Computed values

1. SnSi5 in P2/m, neutral Sn-site vacancy, tin-rich, 24 atoms/cell: SevenNet-0 (machine-learned potential) defect formation enthalpy ΔHf 1.44 eV